We ran r2SCAN+rVV10 on KZnSbTe3 (P21/m) and found that its dNN(Zn–Te) is 2.64 angstrom, its dNN(Sb–Te) is 2.87 angstrom and its dNN(K–Te) is 3.55 angstrom.
We ran r2SCAN+rVV10 on Pd2Te3 (R-3m) and found that its dNN(Pd–Te) is 2.63 angstrom.
We ran r2SCAN on BNaO14S4 (P21/c) and found that its dNN(S–O) is 1.41 angstrom, its dNN(B–O) is 1.46 angstrom and its dNN(Na–O) is 2.34 angstrom.
When In2NiRh (P4/mmm) is calculated with r2SCAN, the dNN(Ni–In) is 2.71 angstrom and the dNN(Rh–In) is 2.77 angstrom.
When BaLu2O10Si3 (P21/m) is calculated with r2SCAN, the dNN(Si–O) is 1.60 angstrom, the dNN(Lu–O) is 2.16 angstrom and the dNN(Ba–O) is 2.70 angstrom.
When In6S19Sn8 (P1) is calculated with r2SCAN, the dNN(Sn–S) is 2.50 angstrom and the dNN(In–S) is 2.53 angstrom.
We ran r2SCAN on Ni3Rh13 (Amm2) and found that its dNN(Ni–Rh) is 2.62 angstrom, its closest Ni–Ni contact distance is 2.63 angstrom and its closest Rh–Rh contact distance is 2.64 angstrom.
When Nb2RuAu (P4/mmm) is calculated with r2SCAN, the closest Nb–Nb contact distance is 2.85 angstrom and the dNN(Ru–Au) is 2.85 angstrom.
When Pd4Th3 (R-3) is calculated with r2SCAN, the closest Pd–Pd contact distance is 2.88 angstrom and the dNN(Th–Pd) is 2.88 angstrom.
When Al5HfSc4 (P4/mmm) is calculated with r2SCAN, the dNN(Hf–Al) is 2.96 angstrom and the dNN(Sc–Al) is 2.99 angstrom.
When Au2CaP (Cm) is calculated with r2SCAN, the dNN(Au–P) is 2.36 angstrom and the dNN(Ca–P) is 3.08 angstrom.
We ran r2SCAN+U+rVV10 on RbCoInCl6 (C2) and found that its dNN(Co–Cl) is 2.45 angstrom, its dNN(In–Cl) is 2.52 angstrom and its dNN(Rb–Cl) is 3.23 angstrom.
We ran r2SCAN+U on CdCuO4Sn (Imma) and found that its dNN(Cu–O) is 2.01 angstrom, its dNN(Sn–O) is 2.07 angstrom and its dNN(Cd–O) is 2.17 angstrom.
We ran r2SCAN+U on O6SbSnV (P42nm) and found that its dNN(Sb–O) is 1.99 angstrom, its dNN(V–O) is 2.00 angstrom and its dNN(Sn–O) is 2.05 angstrom.
We ran r2SCAN+rVV10 on Ag3CsSe4Zr (P-43m) and found that its dNN(Zr–Se) is 2.51 angstrom, its dNN(Ag–Se) is 2.77 angstrom and its dNN(Cs–Se) is 3.23 angstrom.
We ran r2SCAN+rVV10 on FrTe2Y (R-3m) and found that its dNN(Y–Te) is 3.11 angstrom and its dNN(Fr–Te) is 3.84 angstrom.
When BaIn2Sb (P4mm) is calculated with r2SCAN+rVV10, the dNN(In–Sb) is 3.11 angstrom and the dNN(Ba–Sb) is 3.51 angstrom.
We ran r2SCAN on Bi2F12K5 (C2/m) and found that its dNN(Bi–F) is 2.23 angstrom and its dNN(K–F) is 2.56 angstrom.
We ran r2SCAN on Fe2Pd8Pt (Immm) and found that its dNN(Fe–Pd) is 2.56 angstrom, its closest Pd–Pd contact distance is 2.69 angstrom and its dNN(Pd–Pt) is 2.70 angstrom.
We ran r2SCAN on La2GaSn (Amm2) and found that its dNN(Ga–Sn) is 2.80 angstrom and its dNN(La–Ga) is 3.29 angstrom.
We ran r2SCAN+rVV10 on K2CuHCl6 (P21/c) and found that its dNN(H–Cl) is 1.57 angstrom, its dNN(Cu–Cl) is 2.15 angstrom and its dNN(K–Cl) is 3.17 angstrom.
When CuGa5Mo2 (P-4m2) is calculated with r2SCAN, the dNN(Cu–Ga) is 2.59 angstrom, the closest Ga–Ga contact distance is 2.59 angstrom and the dNN(Mo–Ga) is 2.61 angstrom.
When BiNaPbS3 (P21/m) is calculated with r2SCAN+rVV10, the dNN(Bi–S) is 2.76 angstrom, the dNN(Pb–S) is 2.85 angstrom and the dNN(Na–S) is 2.89 angstrom.
We ran r2SCAN on BaNiZn11 (C2/m) and found that its dNN(Ni–Zn) is 2.49 angstrom, its closest Zn–Zn contact distance is 2.49 angstrom and its dNN(Ba–Zn) is 3.28 angstrom.
When Au5BiS4 (P-1) is calculated with r2SCAN, the dNN(Au–S) is 2.31 angstrom and the dNN(Bi–S) is 2.86 angstrom.
We ran r2SCAN+rVV10 on LiNpSe4Zr (Imma) and found that its dNN(Li–Se) is 2.54 angstrom, its dNN(Zr–Se) is 2.68 angstrom and its dNN(Np–Se) is 2.89 angstrom.
When Co7Si (Fm-3m) is calculated with r2SCAN, the closest Co–Co contact distance is 2.48 angstrom and the dNN(Co–Si) is 2.48 angstrom.
We ran r2SCAN on Cs2LiCo(CN)6 (Fm-3m) and found that its dNN(C–N) is 1.16 angstrom, its dNN(Co–C) is 1.87 angstrom, its dNN(Li–N) is 2.20 angstrom and its dNN(Cs–N) is 3.72 angstrom.
When F6NiRb4 (R-3c) is calculated with r2SCAN+U, the dNN(Ni–F) is 2.05 angstrom and the dNN(Rb–F) is 2.70 angstrom.
When Co3NbV (P-1) is calculated with r2SCAN, the dNN(V–Co) is 2.34 angstrom, the closest Co–Co contact distance is 2.36 angstrom and the dNN(Nb–Co) is 2.60 angstrom.
When HfPd5Zn (P4/mmm) is calculated with r2SCAN, the dNN(Pd–Zn) is 2.53 angstrom, the dNN(Hf–Pd) is 2.78 angstrom and the closest Pd–Pd contact distance is 2.78 angstrom.
We ran r2SCAN+rVV10 on Rb3AuTe (P21/m) and found that its closest Au–Au contact distance is 2.84 angstrom, its dNN(Rb–Au) is 3.32 angstrom and its dNN(Rb–Te) is 3.57 angstrom.